DFT results

At the DFT (r2SCAN) level, ordered NaCd₀.₅Zn₁.₅Al₀.₅Ga₀.₅Te₄ (space group No. 1) shows a volume of 32.3 Å³ per atom. According to PET-MAD-S 1.6 (machine-learned potential), CaGa₂Pt₂Sc (space group No. 164) (remark: without LO-TO splitting) has a highest zone-center phonon of 230 cm⁻¹. According to PET-MAD-S 1.6 (machine-learned potential), LiSe₂Y (space group No. 123) has a volume of 23.1 Å³ per atom. At the DFT-PBEsol level, SSe₄SnZn₄ (space group No. 160) shows a lowest optical phonon at the zone centre (negative if imaginary) of 39.28 cm⁻¹. At the rev-vdW-DF2 level, Cd4SnS5 (space group I4/mmm) (at 2 GPa) shows a density of states within about 0.2 eV of the Fermi level of 0.116 states/eV per atom. At the DFT-PBEsol level, K2Ag2ZrS4 (space group C222) shows a static dielectric constant of 13.2. According to hybrid DFT (HSE06), LaPPd (space group No. 194) has a density of states within about 0.2 eV of the Fermi level of 0.142 states/eV per atom. According to hybrid DFT (HSE06), CaCu2Sn2 (space group C2/m) has a lowest optical phonon at the zone centre (negative if imaginary) of 97.18 cm⁻¹.